DFT results

compound, space group, case, method, average nearest-neighbor distance ⟨dNN⟩ [Å], shortest center-to-vertex distance in the Se coordination polyhedron [Å], longest center-to-vertex distance in the Se coordination polyhedron [Å]
ordered MoS₀.₂₅Se₀.₇₅Te, No. 156, "(0001) biaxial strain, ε∥ = +1.6%, ε⊥ = 0", PBE+D3(BJ), 2.599, 2.548, 2.558